When the Sr3Ga4O9 (001) surface (space group P-1) (top layer GaO, then O, from the bulk band edges) is calculated with r2SCAN, the E_vac − E_CBM is 2.71 eV.